Bi2LiNaO6 (R3, rhombohedral) / PBE / crystallographic density Dx 6.216 g cm⁻³ / average nearest-neighbor distance 2.119 angstrom / unit-cell parameter a 5.612 angstrom / cell length c 15.98 angstrom / mean first-shell distance at the Bi site 2.137 angstrom
vacancy-ordered double perovskite PtK2Br6, +3% biaxial strain parallel to (001), zero out-of-plane strain / LDA (remark: doubtful) / direction-averaged optical dielectric constant 4.584 / directionally averaged long-wavelength refractive index 2.141
ZnMgO2 (P3m1, trigonal) / rigid-ion Morse (force field) / polycrystalline shear modulus in the Voigt-Reuss-Hill approximation 34.36 GPa / modulus of elasticity (Hill average) 94.94 GPa / elastic stiffness coefficient c11 190.8 GPa / elastic stiffness coefficient c12 126.3 GPa / elastic stiffness coefficient c13 110.3 GPa / elastic stiffness coefficient c33 147.1 GPa
SnMgAs2 (R3m, rhombohedral) / SevenNet-0 (machine-learned potential) / polycrystalline shear modulus in the Voigt-Reuss-Hill approximation 12.74 GPa / modulus of elasticity (Hill average) 34.50 GPa / elastic stiffness coefficient c11 63.85 GPa / elastic stiffness coefficient c12 35.76 GPa / elastic stiffness coefficient c13 23.91 GPa / elastic stiffness coefficient c33 61.98 GPa